## Ca2K2PAs (P4mm, no. 99), Si at the As position, 1 out of 4
DFT (r2SCAN) results
remark: doubtful
largest atomic spin magnetic moment: 0.458 Bohr magnetons

## Sn3Y10Te3 (P-62m, no. 189), neutral Y vacancy (next to 3 Sn, 3 Te and 2 Y), 32-atom supercell, elemental reference states
DFT (r2SCAN) results
E_f: 0.81 eV